- La$_2$Ir$_4$InAs$_3$ (space group P-4m2), Ge atom occupying an As lattice site (8-fold site), 1 of 12 replaced: r2SCAN+SOC density of states within about 0.4 eV of the Fermi level 0.478 states/eV per atom